{"compound": "YGaO3", "space_group": "C2/c", "system": "holes", "method": "HSE06 + SOC", "Seebeck coefficient (1e+18 cm⁻³ doping, 300 K) [μV K⁻¹]": 623, "Seebeck coefficient (1e+19 cm⁻³ doping, 300 K) [μV K⁻¹]": 426, "Seebeck coefficient (1e+20 cm⁻³ doping, 300 K) [μV K⁻¹]": 234, "Seebeck coefficient (1e+21 cm⁻³ doping, 300 K) [μV K⁻¹]": 81}